Within r2SCAN+rVV10, polar o-phase HfO2 (Pca2_1) doped with Sr on 3.12% of cation sites, with 1.56% of the O sites vacant for charge compensation and a further 1.56% vacant uncompensated (zero external stress, single Hf31SrO62 SQS cell, concerted ferroelectric switching by O migration across the cation layers via Pbcm) (remark: not checked against measurements) is found to have a transition-state energy for polarization switching, relative to the initial polar state of 159.5 meV per formula unit, an energy of the switched state referenced to the as-built state, dopants staying on the same sites of 8.5 meV per formula unit and a P_s = ΔP/2 along the c axis of 65.8 μC cm⁻². polar orthorhombic (Pca21) HfO2 with Sc on 6.25% of the cation sites and compensating vacancies on 1.56% of the O sites ((001) film at -2% biaxial strain, one quasi-random Hf30Sc2O63 cell, uniform polarization reversal with the polar and spacer layers swapping roles) was studied in r2SCAN+rVV10 (remark: not checked against measurements), where its transition-state energy for polarization switching, relative to the initial polar state equals 73.1 meV per formula unit, its energy of the switched state referenced to the as-built state, dopants staying on the same sites equals 17.3 meV per formula unit and its P_s = ΔP/2 along the c axis equals 55.9 μC cm⁻². Within r2SCAN meta-GGA, polar orthorhombic HfO2 (space group 29) with cation-site Er at 6.25% and compensating O vacancies on 1.56% of the O sublattice ((111) film, biaxial strain ε = -2%, one Hf30Er2O63 quasirandom cell, lowest-lying unconstrained +P to −P path found, 32 f.u.) (remark: not checked against measurements) is found to have a transition-state energy for polarization switching, relative to the initial polar state of 36.3 meV per formula unit. the polar o-phase of Hf0.5Zr0.5O2 (Pca2₁) ((011) epitaxial film, biaxial strain of +1%, alloy modelled by one Hf16Zr16O64 SQS, spatially uniform switching where the spacer layers turn polar and the polar layers turn into spacers) was studied in DFT-LDA (remark: not checked against measurements), where its transition-state energy for polarization switching, relative to the initial polar state equals 63.8 meV per formula unit and its P_s = ΔP/2 along the c axis equals 54.7 μC cm⁻².